Q: What does DD-RSH-CAM give for Br6 Ca6 O2 S1 (space group P3̄1m, no. 162) (on the lattice of Ca6SO2Cl6)?
A: The computed band-gap energy is 5.57 eV.

Q: What does DFT-r2SCAN give for O8 Pb5 Sr3 (space group Cm, no. 8)?
A: The computed band-gap energy is 2.01 eV.

Q: What does DFT-PBEsol give for Co4 Mn3 Pb1 (space group P4/mmm, no. 123) (on the lattice of Mn3Co4Ge)?
A: The density of states within about 0.2 eV of the Fermi energy is 0.650 states/eV per atom, the spin polarization P close to the Fermi level is 89.51 % and the maximum local spin moment is 2.924 μ_B.

Task: estimate the r²SCAN+D3(BJ) result for Hf1 S2 (space group Fd3̄m, no. 227).
Answer: V/N 22.4 Å³/atom

Q: What does DFT-HSE06 give for Ag4 Ta1 (space group C2/m, no. 12)?
A: The computed band-gap energy is 0.00 eV.

Q: What does BLYP+SOC give for Fe1 Ta2 W1 (space group P4/mmm, no. 123) (spins alternating (110) planes) (remark: doubtful: it includes the strain energy of another functional's geometry)?
A: The ΔE relative to the FM-initialized calculation is 51.27 meV per Fe atom.

Q: What does DFT-PBEsol give for Pb2 Sn1 Sr1 Te4 (space group P4/mmm, no. 123) (+1.5% shear strain between [110] and [001])?
A: The electron effective mass m* is 0.13 m0.

Q: What does MACE-MPA-0 (machine-learned potential) give for Au6 Cu5 (space group Immm, no. 71)?
A: The formation energy from the elements is -0.01 eV/atom.

Q: What does DD-r²SCANH give for C₂H₁₂N₁₂O₄ (space group C2/c, no. 15) (at 1 GPa)?
A: The computed band-gap energy is 4.92 eV.

Q: What does vdW-DF-cx give for IrNiCu2 (space group C2/m) (+2% biaxial strain in the (100) plane)?
A: The density of states within about 0.2 eV of the Fermi energy is 1.098 states/eV per atom and the average Fermi velocity is 2.614 10⁵ m/s.

Q: What does DFT-r2SCAN give for B2 Co3 Hf1 (space group P6/mmm, no. 191) (on the lattice of VCo3B2)?
A: The magnetic moment is 0.03 μB/atom.

Task: estimate the LAK result for rocksalt TiC (-1% uniaxial strain along [110]).
Answer: density of states within about 0.2 eV of the Fermi energy 0.118 states/eV per atom

Q: What does r²SCAN+D3(BJ) give for Bi4Te3 (space group R-3m)?
A: The mass per unit volume is 8.251 g/cm^3, the average nearest-neighbor distance ⟨d_NN⟩ is 3.089 Å, the a is 4.440 Å, the unit-cell parameter c is 86.18 Å and the avg. 1NN shell distance (Bi site) is 3.125 Å.
Measurements on Bi4Te3 (pilsenite, R-3m) find a density of 8.45 g/cm³.

Task: estimate the PBEsol+DMFT result for Co1 I3 In1 (space group C2/m, no. 12).
Answer: largest paramagnetic-state d-shell local moment at long times 2.886 μ_B and maximum equal-time d-shell moment 2.909 μ_B

Task: estimate the DFT-PBEsol result for IrCu (space group Pm-3m).
Answer: magnetic moment 0.30 μB/atom

Q: What does MACE-MPA-0 (machine-learned potential) give for Ti6Cd2C (space group Fm-3m)?
A: The formation energy from the elements is -0.22 eV/atom.

Task: estimate the DFT-r2SCAN result for Co1 Si1 Ti1 (space group Pnma, no. 62) (-0.8% biaxial strain in the (001) plane).
Answer: computed band-gap energy 0.00 eV

Q: What does OFR2 give for Pd1 Pt1 Sb4 (space group Fd3̄m, no. 227)?
A: The computed band-gap energy is 0.00 eV.

Q: What does DFT-PBEsol give for Ca1 O3 Zn2 (space group P3m1, no. 156) (at 6 GPa) (remark: doubtful)?
A: The m_h* (harmonic average over directions) is 1.163 m0.

Q: What does MACE-MPA-0 (machine-learned potential) give for Ca1 O1 S1 Zn1 (space group P6₃mc, no. 186)?
A: The arithmetic mean of the Voigt and Reuss shear moduli is 34.38 GPa, the polycrystalline Young's modulus (Hill) is 88.68 GPa, the C11 is 124.5 GPa, the C12 is 51.92 GPa, the C13 is 46.35 GPa and the C33 is 99.56 GPa.

Q: What does mBEEF give for W10O29 (space group P2/m)?
A: The density of states within about 0.4 eV of the Fermi energy is 0.112 states/eV per atom.

Q: What does DFT-HSE06 give for 1:2 ordered perovskite Ba₃MgTa₂O₉ (at 6 GPa)?
A: The volume change is -3.727 %.

Q: What does DFT-PBEsol give for Cu2 Hg1 Se1 Si1 Te3 (space group Cm, no. 8) (+2% biaxial strain in the (100) plane)?
A: The V/N is 26.7 Å³/atom.

Q: What does vdW-DF-cx+U give for Cu1 Y2 Zn2 (space group C2/m, no. 12)?
A: The computed band-gap energy is 0.00 eV.

Task: estimate the DFT-r2SCAN result for F6 K1 Li1 V1 (space group P312, no. 149) (remark: doubtful).
Answer: m_h* (harmonic average over directions) 8.541 m0

Q: What does vdW-DF-C09 give for TaNbPd3 (space group P4mm)?
A: The density of states within about 0.2 eV of the Fermi energy is 0.723 states/eV per atom.

Task: estimate the DFT-PBEsol result for Au3 Sn1 (space group Fm3̄m, no. 225).
Answer: formation energy from the elements -0.04 eV/atom

Task: estimate the DFT-PBEsol result for Br1 Cs1 Fe1 I2 (space group C2/m, no. 12) (spins 120° spiral).
Answer: maximum local spin moment 3.189 μ_B and energy relative to the FM-initialized state -2.551 meV per Fe atom

Task: estimate the PET-OMat-S (machine-learned potential) result for ScNi3B2 (space group P6/mmm) (remark: without LO-TO splitting).
Answer: ω_max(Γ) 604 cm-1

Q: What does DFT-HSE06 give for Au1 Ir1 Ni6 (space group P4/mmm, no. 123)?
A: The computed band-gap energy is 0.00 eV.

Task: estimate the r²SCAN-L result for IrPdGe2Si2 (space group R-3m) (remark: doubtful: it includes the strain energy of another functional's geometry).
Answer: formation energy from the elements -0.12 eV/atom

Q: What does DFT-HSE06 give for Nb1 O6 Pb2 Y1 (space group C2/m, no. 12)?
A: The V/N is 14.3 Å³/atom.